Within r²SCAN with semicore states, an O atom (bonded to 2 Ga and 1 Zn at 1.87 to 1.93 Å) in amorphous indium gallium zinc oxide with an atomic ratio of In:Ga:Zn = 1:4:1 (pristine structure from quench run 3) (remark: such values missed their lab check; a learned potential made the glass; the sign means little, as η is near 1) is found to have a quadrupole coupling C_Q of ¹⁷O of 4.51 MHz.
Within HSE06 on r²SCAN geometries, an O atom (bonded to 3 In and 1 Ga; 2.84 Å from the defect) at an O vacancy holding two H (charge 0; as two H on metals; the missing O was bonded to 1 Ga and 3 Zn; nearest metals Zn at 1.9 Å, Zn at 2.0 Å, Zn at 2.5 Å, Ga at 3.2 Å and Zn at 3.3 Å) in amorphous indium gallium zinc oxide with an atomic ratio of In:Ga:Zn = 2:1:3 (remark: such values missed their lab check; a learned potential made the glass; the sign means little, as η is near 1) is found to have a quadrupole coupling C_Q of ¹⁷O of 3.31 MHz.